Calculated properties

DFT (r2SCAN) predicts that AgPt<sub>5</sub>Si (P4/mmm) has a shear elastic modulus of 62 GPa and a Young's modulus of 171 GPa.
r2SCAN+U gives V<sub>12</sub>CdSr<sub>3</sub>O<sub>32</sub> (C2/m) a shear elastic modulus of 36 GPa and a Young's modulus of 90 GPa.